Calculated properties

Task: estimate the r²SCAN result for Ta3Nb (Fm-3m).
Answer: optical reflectivity R at 450 nm 45 %, optical reflectivity R at 550 nm 39 %, optical reflectivity R at 633 nm 50 % and optical reflectivity R at 650 nm 55 %

Q: What does r²SCAN give for chalcopyrite CuAlSe2 (I-42d)?
A: The conduction-band effective mass is 0.16 m0.

Q: What does r²SCAN give for tetragonal Pt2Pd2Ca2As3 (I-4m2)?
A: The spectral width of the indefinite-permittivity range is 0.14 eV and the average interband contribution to Im(ε) in the 800–2500 nm range is 22.

Task: estimate the r²SCAN result for tetragonal ZnRuBaP (P4/nmm).
Answer: modulus of the ruthenium nuclear quadrupole coupling e²Qq/h 67.2 MHz, highest NQR transition frequency for Ru 20.2 MHz, EFG tensor eigenvalue V_zz for Zn 1.46 ×10²¹ V/m², asymmetry parameter of the electric field gradient at Zn 0.00, modulus of the zinc nuclear quadrupole coupling e²Qq/h 4.30 MHz and highest NQR transition frequency for Zn 1.29 MHz

Q: What does r²SCAN give for hexagonal Zn4ScSr (P6/mmm)?
A: The bulk modulus K is 58 GPa.

Task: estimate the r2SCAN with spin–orbit coupling result for monoclinic Cd2MgI6 (C2/m).
Answer: r2SCAN+SOC band gap 2.44 eV

Task: estimate the r²SCAN result for monoclinic Nb2TiC2 (C2/c) (remark: metallic, and in good metals electrons carry most of the heat).
Answer: electronic thermal conductivity from the Wiedemann–Franz law at 300 K 13 W/mK, K/μ 2.11, speed of longitudinal sound waves 7.19 km/s, shear wave velocity 3.88 km/s, average sound velocity 4.33 km/s, Debye temperature 550 K and minimum lattice thermal conductivity 1.5 W/mK

Q: What does r²SCAN give for orthorhombic Hf2N2Te (Immm)?
A: The conduction-band effective mass is 0.46 m0.

Task: estimate the r2SCAN+rVV10 result for monoclinic CuTlBr5 (C2/c).
Answer: calculated minimum direct band gap 0.48 eV and calculated electronic band gap E_g with SOC included 0.19 eV

Q: What does r²SCAN give for BaSrAg (C2/m) (remark: metallic, and in good metals electrons carry most of the heat)?
A: The K/μ is 1.99, the speed of longitudinal sound waves is 2.48 km/s, the shear wave velocity is 1.36 km/s, the average sound velocity is 1.51 km/s, the Debye temperature is 128 K and the minimum lattice thermal conductivity is 0.23 W/mK.

Q: What does r²SCAN give for tetragonal Al9Ag4Ba (I4/mcm)?
A: The unscreened Drude plasma frequency ħω_p is 4.37 eV, the minimum principal-axis bare plasma energy ħω_p,min is 3.91 eV, the first (lowest) plasmon energy is 12.97 eV, the plasmonic FOM (−Re ε/Im ε) at 633 nm is 0.54, the fraction of incident sunlight absorbed by an opaque specimen is 27 % and the T_vis of a 10 nm film is 17 %.

Q: What does r²SCAN give for monoclinic YAgNa2F6 (P21/c)?
A: The EFG tensor eigenvalue V_zz for Y is -5.34 ×10²¹ V/m² and the asymmetry parameter of the electric field gradient at Y is 0.93.

Task: estimate the r2SCAN+U result for K2Mn(OH)6 (R-3).
Answer: average Bader volume per K atom 17.9 Å³, average Bader volume per Mn atom 6.7 Å³, average Bader volume per O atom 15.0 Å³ and average Bader volume per H atom 2.0 Å³

Task: estimate the r²SCAN result for tetragonal GaZn2Ir4Ti (P4/mmm).
Answer: average Bader volume per Ti atom 8.3 Å³, average Bader volume per Ir atom 18.3 Å³, average Bader volume per Zn atom 9.6 Å³ and average Bader volume per Ga atom 9.8 Å³

Task: estimate the r²SCAN result for TaV2PtN (P4/mmm).
Answer: average Bader volume per Ta atom 12.8 Å³, average Bader volume per V atom 9.9 Å³, average Bader volume per Pt atom 23.9 Å³ and average Bader volume per N atom 9.6 Å³

Q: What does r²SCAN give for tetragonal ZnMg2Ca3 (P4/mmm)?
A: The average Bader volume per Ca atom is 17.4 Å³, the average Bader volume per Mg atom is 41.7 Å³ and the average Bader volume per Zn atom is 37.7 Å³.